tetragonal Na₂PdH₂ (I4/mmm) | r2SCAN meta-GGA | spectral reflectance R(λ) at 450 nm: 40 % | spectral reflectance R(λ) at 550 nm: 44 % | spectral reflectance R(λ) at 633 nm: 47 % | spectral reflectance R(λ) at 650 nm: 46 %
Sc4NiPd2Ag (R-3m) | r2SCAN meta-GGA | cell volume per atom: 17.8 Å³/atom
trigonal Ba₂CuTaS₆ (P3̄m1) | r2SCAN meta-GGA | cell volume per atom: 22.7 Å³/atom
perovskite-type SmRh₃B | r2SCAN meta-GGA | PDOS(E_F) of samarium 5d orbitals per eV per atom of Sm: 0.073 | PDOS(E_F) of rhodium 4d orbitals per eV per atom of Rh: 0.87 | PDOS(E_F) of boron 2p orbitals per eV per atom of B: 0.028